DFT results

crystal; system; theory; remark; reactive adsorption energy relative to the gas-phase molecule (negative = exothermic) [eV]
butanal adsorbed on amorphous SiO2 with 2.1 OSiMe3 and 2.1 OH per nm²; coverage 0.69 per nm², reacted: C5H11O (with CH3 from the surface, on Si); ωB97M-V//r²SCAN+rVV10; "not checked against measurements; one small patch, and a learned potential made the glass; the surface is metastable, as it has a lower form; other products may be lower"; -1.96
acetylacetone (enol) adsorbed on bare rutile SnO2(110); coverage 0.78 per nm², reacted: split into C5H7O2 (on Sn) and H (on O), 1 O-H bond opened; ωB97M-V//r²SCAN+rVV10; "depends on the slab's thickness; other products may be lower"; -3.47
NF₃ adsorbed on hydroxylated wurtzite ZnO(101̄0), with 3.0 terminal OH, 3.0 bridging OH and 3.0 H₂O per nm²; coverage 0.75 per nm², reacted: split into NO (with O from the surface, unbound), 2 × F (unbound) and F (on Zn), 3 F-N bonds opened; ωB97M-V//r²SCAN+rVV10; "not checked against measurements; other products may be lower"; -3.67
O₃ on the bare tungsten (110) surface; coverage 0.88 per nm², reacted: split into 3 × O (on W), 2 O-O bonds opened; r²SCAN+rVV10; this method missed its lab check; -15.31
SOCl₂ adsorption complex on Si₀.₅Ge₀.₅(100)-(2x1) at an hydrogen coverage of one atom per dimer atom; coverage 0.82 per nm², reacted: split into SOCl (on Si) and Cl (on Ge), 1 S-Cl bond opened; ωB97M-V//r²SCAN+rVV10; "not checked against measurements; one random arrangement of the alloy; other products may be lower"; -2.15
SiCl2 adsorbed on β-Si3N4(0001) with 6.0 NH2 and 6.0 NH per nm²; coverage 0.67 per nm², reacted: SiNH2Cl2 (with NH2 from the surface, on Si); rev-vdW-DF2//r²SCAN+rVV10; "not checked against measurements; other products may be lower"; -1.64
B₂H₆ on the bare platinum (111) surface; coverage 0.94 per nm², reacted: split into B2H3 (on Pt) and 3 × H (on Pt), 4 B-H bonds opened; r²SCAN+rVV10; this method missed its lab check; -3.20
MoO₂Cl₂/β-Ga₂O₃(010) adsorption system, bare surface; coverage 0.73 per nm², reacted: split into MoO2Cl (on Ga and O) and Cl (on Ga), 1 Mo-Cl bond opened; HSE06-D3//r²SCAN+rVV10; "not checked against measurements; the surface is metastable, as it has a lower form; other products may be lower"; -4.46
H₂ on the bare rhodium (111) surface; coverage 1.01 per nm², reacted: split into 2 × H (on Rh), 1 H-H bond opened; r²SCAN+rVV10; "this method missed its lab check; other products may be lower"; -1.22
GaMe3 adsorbed on Si(100)-(2×1), with one H on each dimer atom; coverage 0.85 per nm², reacted: split into GaC2H6 (on Si) and CH3 (on Si), 1 Ga-C bond opened; rev-vdW-DF2//r²SCAN+rVV10; "not checked against measurements; other products may be lower"; -0.59
SiH₄ adsorbed on the bare a-HfO₂ surface (a = amorphous); coverage 0.84 per nm², reacted: split into SiH3 (on O) and H (on Hf), 1 Si-H bond opened; rev-vdW-DF2//r²SCAN+rVV10; "not checked against measurements; one small patch, and a learned potential made the glass; other products may be lower"; -1.25
Mo(C₆H₆)₂ on Mo(110) precovered with 0.5 ML O in threefold hollow sites, (2×1) cell; coverage 0.89 per nm², reacted: split into MoC6H6 (on Mo and O) and C6H6 (unbound), 6 Mo-C bonds opened; r²SCAN+rVV10; "not checked against measurements; other products may be lower"; -2.67
SiMeCl3 adsorbed on hydroxylated monoclinic ZrO2(-111), with 4.5 bridging OH per nm²; coverage 0.75 per nm², reacted: split into SiCH3Cl2 (on O and Zr) and Cl (on Zr), 1 Si-Cl bond opened; HSE06-D3//r²SCAN+rVV10; "not checked against measurements; other products may be lower"; -2.74
SiMeCl3 adsorbed on amorphous Al2O3 with 7.2 OH per nm²; coverage 0.90 per nm², reacted: split into SiCH3Cl2 (on O) and Cl (unbound), 1 Si-Cl bond opened; RPBE-D3//r²SCAN+rVV10; "not checked against measurements; one small patch, and a learned potential made the glass; the surface is metastable, as it has a lower form; other products may be lower"; -1.56
H2O2 adsorbed on bare NiAl(110); coverage 1.08 per nm², reacted: split into 2 × OH (on Al and Ni), 1 O-O bond opened; r²SCAN+rVV10; "this method missed its lab check; other products may be lower"; -5.37
InMe3 adsorbed on bare CoSi2(111), ending in a Si-Co-Si trilayer; coverage 0.91 per nm², reacted: split into InCH3 (on Co and Si), CH3 (on Co and Si) and CH3 (on Si), 2 In-C bonds opened; rev-vdW-DF2; "not checked against measurements; other products may be lower"; -3.18